DFT results

compound	space group	case	observed	functional	remark	result
AlPS3Se	P1, triclinic	-	-	r2SCAN+rVV10	-	calculated widest gap in the density of states around EF 2.205 eV; calculated E_LUMO − E_HOMO 2.205 eV
AsBa2Ge2Se7Sr2	P1, triclinic	close pair	-	HSE06	-	calculated widest gap in the density of states around EF 1.967 eV; calculated E_LUMO − E_HOMO 1.967 eV
Mg3CrN4	Pmn21	-	-	HSE06	-	calculated widest gap in the density of states around EF 2.909 eV; calculated E_LUMO − E_HOMO 2.909 eV
O8Si3Sn	C2, monoclinic	neutral oxygen vacancy defect (Vac_O) (site 3 of 4), 24-atom cell	-	PBEsol	-	calculated widest gap in the density of states around EF 3.800 eV; calculated E_LUMO − E_HOMO 3.800 eV
wadsleyite (magnesium orthosilicate)	Imma, orthorhombic	antimony at the silicon position (Sb_Si), 1 in 4	undoped Mg2SiO4 (forsterite, olivine, Pnma): band gap 8.8 eV (approximate)	r2SCAN	-	calculated widest gap in the density of states around EF 2.389 eV; calculated E_LUMO − E_HOMO 0.544 eV
Ba3Sb3Y	C2/c, monoclinic	strontium at the barium position (Sr_Ba) (4-fold site), 1 in 12	-	B3LYP	-	calculated widest gap in the density of states around EF 1.312 eV; calculated E_LUMO − E_HOMO 1.312 eV
Y6ScAlN8	R-3m	-	-	B3LYP	-	calculated widest gap in the density of states around EF 1.625 eV; calculated E_LUMO − E_HOMO 1.625 eV
AlN4Sc3	P2/m, monoclinic	silicon at the aluminum position (Si_Al), 1 in 4	-	HSE06	-	calculated widest gap in the density of states around EF 1.306 eV; calculated E_LUMO − E_HOMO 0.000 eV
SnGe2Si2	P-1	-	-	revPBE0	-	calculated widest gap in the density of states around EF 1.458 eV; calculated E_LUMO − E_HOMO 1.458 eV
nickel orthosilicate spinel	-	copper at the nickel position (Cu_Ni), 1 in 8	-	r2SCAN	doubtful	calculated widest gap in the density of states around EF 1.172 eV
Cd2Zn5S5Se2	R3m	Cl substituting for S (site 4 of 5), 1 in 15	-	HSE06	-	calculated widest gap in the density of states around EF 1.737 eV; calculated E_LUMO − E_HOMO 0.000 eV
lead sesquioxide (Pb2O3)	R-3, rhombohedral	germanium at the lead position (Ge_Pb) (6-fold site), 1 in 16	-	GW (G0W0 from r2SCAN)	-	calculated widest gap in the density of states around EF 2.075 eV; calculated E_LUMO − E_HOMO 2.075 eV